Simulation summary

HBr/Ge(100) at a coverage of 6.3 HBr per nm², starting from the clean p(2×2) buckled-dimer surface, surface unit cell of 1.28 nm²; r²SCAN+rVV10 (remark: a rebuilt layer, which a real surface needn't reach); Bader charge state (average net charge) of newly added Br attached to 1 Ge -0.45 e; mean Br-Ge bond length for added Br bonded to 1 Ge 2.323 Å
a rearranged form of bare monoclinic HfO2(001), after adsorbing 0.9 HCl per nm², 1.05 nm² cell; r²SCAN+rVV10; Bader charge state (average net charge) of newly added H attached to 1 O 0.61 e; mean H-O bond length for added H bonded to 1 O 0.962 Å
hydroxylated rutile SnO2(110), with 4.7 terminal OH and 4.7 bridging OH per nm², after replacing 2.3 OH per nm² by Cl, surface unit cell of 1.29 nm²; r²SCAN+rVV10 (remark: sensitive to the slab's thickness); Bader charge state (average net charge) of newly added Cl attached to 1 Sn -0.61 e; mean Cl-Sn bond length for added Cl bonded to 1 Sn 2.414 Å
Cu(110) surface carrying 1.4 adsorbed hydrogen atoms per nm², with no termination before adsorption, surface unit cell of 0.72 nm²; r²SCAN+rVV10; Bader charge state (average net charge) of newly added H attached to 3 Cu -0.30 e; mean H-Cu bond length for added H bonded to 3 Cu 1.735 Å
initially clean AlN(10-10) with 6.5 adsorbed HF molecules per nm², surface unit cell of 0.93 nm²; r²SCAN+rVV10; Bader charge state (average net charge) of newly added F attached to 1 Al -0.88 e; mean F-Al bond length for added F bonded to 1 Al 1.663 Å
restructured a-SiO2 with OH groups after adsorption of 5.5 HF molecules per nm², surface unit cell of 1.45 nm²; r²SCAN+rVV10 (remark: a rebuilt layer, which a real surface needn't reach; one patch of a glass that a learned potential made); Bader charge state (average net charge) of newly added H attached to 1 O 0.65 e; mean H-O bond length for added H bonded to 1 O 1.003 Å
surface obtained by adsorbing 7.2 HCl per nm² on bare a-Al2O3, surface unit cell of 1.11 nm²; r²SCAN+rVV10 (remark: a rebuilt layer, which a real surface needn't reach; one patch of a glass that a learned potential made); Bader charge state (average net charge) of newly added H attached to 1 O 0.62 e; mean H-O bond length for added H bonded to 1 O 0.981 Å
Al(110) surface carrying 8.9 adsorbed nitrogen atoms per nm², with no termination before adsorption, surface unit cell of 0.90 nm²; r²SCAN+rVV10 (remark: a rebuilt layer, which a real surface needn't reach); ⟨Q_Bader⟩ for added N bound to 4 Al, the highest of which is more than 0.6 Å above it -2.59 e; average N-Al bond length for added N bonded to 4 Al (at least one of them more than 0.6 Å above the N) 1.925 Å
Si(100)-(2×1), with one H on each dimer atom, after replacing 5.1 H per nm² by I, 1.18 nm² cell; r²SCAN+rVV10; Bader charge state (average net charge) of newly added I attached to 1 Si -0.53 e; mean I-Si bond length for added I bonded to 1 Si 2.458 Å
hydroxylated anatase TiO2(001), with 4.7 terminal OH per nm², after replacing 3.1 OH per nm² by F, 1.28 nm² cell; r²SCAN+rVV10 (remark: a rebuilt layer, which a real surface needn't reach); Bader charge state (average net charge) of newly added F attached to 1 Ti -0.63 e; mean F-Ti bond length for added F bonded to 1 Ti 1.774 Å
hydroxylated monoclinic ZrO2(-111), with 4.5 bridging OH per nm², after replacing 1.5 OH per nm² by F, 1.33 nm² cell; r²SCAN+rVV10; Bader charge state (average net charge) of newly added F attached to 1 Zr -0.79 e; mean F-Zr bond length for added F bonded to 1 Zr 2.062 Å
initially bare cubic TaN(100), after adsorbing 7.8 Cl per nm², 0.77 nm² cell; r²SCAN+rVV10 (remark: r2SCAN+rVV10's magnetism here may be an artefact; the starting surface has a lower form); Bader charge state (average net charge) of newly added Cl attached to 1 Ta -0.54 e; mean Cl-Ta bond length for added Cl bonded to 1 Ta 2.314 Å
initially clean wurtzite ZnO(10-10) surface after adsorption of 8.9 HCl molecules per nm², surface unit cell of 1.34 nm²; r²SCAN+rVV10 (remark: a rebuilt layer, which a real surface needn't reach); Bader charge state (average net charge) of newly added H attached to 1 O 0.61 e; mean H-O bond length for added H bonded to 1 O 0.976 Å
Si0.5Ge0.5(100)-(2×1), with one H on each dimer atom, after adsorbing 4.9 HF per nm², surface unit cell of 1.23 nm²; r²SCAN+rVV10 (remark: a rebuilt layer, which a real surface needn't reach; one random arrangement of the alloy); Bader charge state (average net charge) of newly added F attached to 1 Si -0.87 e; mean F-Si bond length for added F bonded to 1 Si 1.581 Å
initially clean amorphous InGaZnO4 with 1.7 O atoms per nm² each replaced by 2 Br, surface unit cell of 1.16 nm²; r²SCAN+rVV10 (remark: one patch of a glass that a learned potential made); Bader charge state (average net charge) of newly added Br attached to 1 Ga -0.51 e; mean Br-Ga bond length for added Br bonded to 1 Ga 2.269 Å
initially clean InP(110) with 8.2 adsorbed HF molecules per nm², surface unit cell of 1.47 nm²; r²SCAN+rVV10 (remark: a rebuilt layer, which a real surface needn't reach); ⟨Q_Bader⟩ for added F bound to 2 In, the highest of which is more than 0.6 Å above it -0.80 e; average F-In bond length for added F bonded to 2 In (at least one of them more than 0.6 Å above the F) 2.168 Å
HCl-adsorbed β-Ga2O3(010) (rearranged, initially clean, 7.3 molecules/nm²), surface unit cell of 1.37 nm²; r²SCAN+rVV10 (remark: a rebuilt layer, which a real surface needn't reach); Bader charge state (average net charge) of newly added H attached to 1 O 0.62 e; mean H-O bond length for added H bonded to 1 O 0.977 Å
hydroxylated bixbyite In2O3(111), with 3.4 bridging OH per nm², after replacing 2.3 OH per nm² by F, 1.78 nm² cell; r²SCAN+rVV10; Bader charge state (average net charge) of newly added F attached to 2 In -0.79 e; mean F-In bond length for added F bonded to 2 In 2.244 Å
reconstructed clean β-Si3N4(0001) surface after replacement of 4.0 N atoms per nm² with 3 F each, surface unit cell of 1.50 nm²; r²SCAN+rVV10 (remark: a rebuilt layer, which a real surface needn't reach); Bader charge state (average net charge) of newly added F attached to 1 Si -0.86 e; mean F-Si bond length for added F bonded to 1 Si 1.574 Å